- Pd4Ag in C2/m, Li substituting for Pd (next to 4 Ag and 8 Pd), 1 in 28: DFT-r2SCAN density of states within about 0.4 eV of the Fermi level 1.271 states/eV per atom
- Ti2Ir2Co2ZnIn in P-4m2, tin on the indium site, 1-in-4 replacement: optB88-vdW (remark: doubtful: it includes the strain energy of another functional's geometry) substitution energy -0.13 eV
- MgCrF6 in P312, neutral chromium self-interstitial, 24-atom supercell: PBEsol+DMFT largest lasting moment of a d shell in the paramagnet 2.940 μB, largest instantaneous moment of a d shell 3.019 μB
- LiMnSb in P4/nmm, tin on the antimony site, 1-in-8 replacement: SOGGA (remark: doubtful: it includes the strain energy of another functional's geometry) substitution energy 1.01 eV
- In3Ga3SeTe5 in Cm, neutral vacancy on the gallium sublattice (site 3 of 3), 36-atom host supercell, chemical potentials taken from the elemental phases: r²SCAN+D3(BJ) defect formation energy 2.17 eV
- NbRh in Pmma, Cd substituting for Rh (site 2 of 2), 16.7% Cd: DFT-PBEsol density of states within about 0.4 eV of the Fermi level 0.792 states/eV per atom
- ScNi3PtAu in R3m: DFT-HSE06 energy of formation -0.47 eV per atom
- Sr3HfFe2O9 in P-3m1, neutral vacancy on the iron sublattice, 45-atom supercell: DFT-PBEsol density of states within about 0.4 eV of the Fermi level 0.189 states/eV per atom, spin polarisation near the Fermi level -56.68 %, net spin moment of the cell 14 μB, largest spin moment on one atom 2.068 μB
- CrAlSe3 in Cmc21, 2D sheet, 2-layer-thick film: DFT-HSE06 ionization potential 6.29 eV
- (10-10)-oriented BaIrO3 surface in P63mc, 19.8 Å slab: mBEEF density of states within about 0.2 eV of the Fermi level 0.467 states/eV per atom
- TiV2Sn in P42/mmc: DFT (LDA) density of states within about 0.4 eV of the Fermi level 1.469 states/eV per atom
- Ba4Sc3O10 in I4/mmm, neutral Ba vacancy (9-fold site), 34-atom cell, from the pure elements: SevenNet-l3i5 (machine-learned potential) defect formation energy 7.93 eV
- BaPdGeSi2 in I4mm: DFT-PBEsol bulk modulus 85 GPa
- Ga4As2PBi in P-42m: HSEsol calculated band gap 0.40 eV
- K2HF in R-3m: SevenNet-0 (machine-learned potential) shear modulus (Hill average) 13.33 GPa, Young's modulus (Hill average) 34.56 GPa, elastic constant C11 45.74 GPa, elastic constant C12 19.69 GPa, elastic constant C13 20.11 GPa, elastic constant C33 44.00 GPa
- (110)-oriented Zr4Ta2C5 surface in C2/m, 9.3 Å slab: BLYP work function 2.53 eV
- TiCoSn in Pnma, cadmium on the tin site, 1-in-8 replacement: r²SCAN+rVV10 (remark: doubtful: it includes the strain energy of another functional's geometry) substitution energy 1.44 eV
- (010)-oriented Cs2Sb surface in Pnma, 9.5 Å slab: r²SCAN+D3(BJ)-ATM (remark: doubtful: the result may have an error that comes from the set-up or the analysis) electron affinity 1.61 eV
- ZrNbFe2P2 in Pmn21: DFT-HSE06 volume 12.9 Å³ per atom
- HfPd5Si in Cmmm: HSE12 density of states within about 0.4 eV of the Fermi level 0.179 states/eV per atom
- ordered Ta0.125Nb0.875P in Cmm2: r²SCAN+SOC density of states within about 0.4 eV of the Fermi level 0.224 states/eV per atom
- Ba2SrNBi in P2/m: DFT-HSE06 calculated widest gap near the Fermi level 0.252 eV, calculated gap between filled and empty levels 0.252 eV
- Cu2CdGeTe4 in I-42m, arsenic on the tellurium site, 1-in-16 replacement: DFT-r2SCAN substitution energy 0.61 eV
- argutite (GeO2), boron on the germanium site, dopant: B, 6.25%: r²SCAN0 calculated gap between filled and empty levels 3.143 eV, net spin moment of the cell 1 μB, largest spin moment on one atom 0.821 μB